First-principles data

| crystal | system | functional | remark | result |
|---|---|---|---|---|
| a free-standing (100) film of 3 cation layers cut from polar orthorhombic (Pmn21) HfO2 | indexed on a 3.4 × 5.1 × 3.8 Å cell, bare | HSE06 on r2SCAN+rVV10 geometries | this method missed its lab check; it may have no barrier to the lower form; only metastable; the k-mesh can miss a band edge | ionization energy from the bulk VBM averaged over both surfaces 6.67 eV |
| a free-standing (001) film of 6 cation layers cut from monoclinic (P21/c) Hf0.5Zr0.5O2 | Hf and Zr in alternate planes, 1×2 cell, bare | r2SCAN+rVV10 | not checked against measurements; the k-mesh can miss a band edge | ionisation energy (mean of both faces) 7.92 eV; average electron affinity (EA) of the top and bottom surfaces 3.51 eV; theoretical band gap (counting any surface states) 4.41 eV |
| suspended 10-cation-layer-thick TiO2 membrane cut parallel to the (110) plane of anatase (I41/amd) | bare | HSE06 on r2SCAN+rVV10 geometries | not checked against measurements; the k-mesh can miss a band edge | ionisation energy (mean of both faces) 8.00 eV; average electron affinity (EA) of the top and bottom surfaces 4.05 eV; theoretical band gap (counting any surface states) 3.95 eV |
| isolated slab with 6 metal-atom layers built from bulk P42/nmc ZrO2 in the (101) orientation | indexed on a 3.6 × 3.6 × 5.2 Å cell, bare | r2SCAN+rVV10 | not checked against measurements; the k-mesh can miss a band edge | ionisation energy (mean of both faces) 7.14 eV; average electron affinity (EA) of the top and bottom surfaces 2.93 eV; theoretical band gap (counting any surface states) 4.21 eV |
| a free-standing (100) film of 5 cation layers cut from rutile (P42/mnm) GeO2 | bare | one-shot HSE06 on r2SCAN+rVV10 orbitals and geometries | this method missed its lab check; the k-mesh can miss a band edge | ionization energy from the bulk VBM averaged over both surfaces 9.54 eV |
| freestanding ZnO thin film with (10-10) orientation and 6 cation layers derived from the wurtzite structure (P63mc) | 2×1 cell, with 2 HCl taken up on each face per 34 Å² cell | one-shot HSE06 on r2SCAN+rVV10 orbitals and geometries | this method missed its lab check; sensitive to the arrangement of H; the k-mesh can miss a band edge | ionization energy from the bulk VBM averaged over both surfaces 8.68 eV |